DFT results

At the DFT-r2SCAN level, MgCd₂HgS₄ (I4̄2m, no. 121) (+0.5% (001) biaxial strain) shows a strain normal to the (001) plane of -0.738 %. According to DFT-r2SCAN, Ta₂CrIr (P4/mmm, no. 123) (-3.6% (001) biaxial strain) has a strain normal to the (001) plane of 4.657 %. According to DFT-r2SCAN, Pt8NiPd (P4/m) (+0.8% biaxial strain in the (001) plane) has a strain normal to the (001) plane of -1.056 %. At the DFT-HSE06 level, In2Ga2AlAs5 (I-4m2) (-0.8% biaxial strain in the (001) plane) shows a strain normal to the (001) plane of 0.755 %. According to DFT-PBEsol, BiCuSeO (P4/nmm, no. 129) (-1.5% (001) biaxial strain) has a strain normal to the (001) plane of 1.910 %. According to DFT-r2SCAN, BaCa₄Cd (P4/mmm, no. 123) (-3% (001) biaxial strain) has a strain normal to the (001) plane of 4.638 %. At the DFT-HSE06 level, La₂Zn₂AsSbO₂ (P4mm, no. 99) (+0.8% (001) biaxial strain) shows a strain normal to the (001) plane of -0.710 %. At the DFT-r2SCAN level, ThCr2Si2-type LaNi₂As₂ (+1.5% (001) biaxial strain) shows a strain normal to the (001) plane of -2.636 %.